{"formula": "O vacancy near the interface of an amorphous SiO2 layer on a MoS2 monolayer", "case": "a-SiO2 side, 7.5 Å from interface 1, site with 2 Si nearest neighbors", "xc": "HISS", "remark": "one site in one model; includes a wider rearrangement of the stack; not converged with the cell's size; the same calculation in HSE06 missed its lab check", "energy separation from the monolayer MoS2 VBM up to the (+2/0) transition level [eV]": 0.06}